DFT results

Pt3Te4 (P-3m1), (0001) surface; r2SCAN+rVV10; surface energy 0.3 J/m2
ScTi2Ru3 (P-3m1), (01-11) surface; r2SCAN; surface energy 2.6 J/m2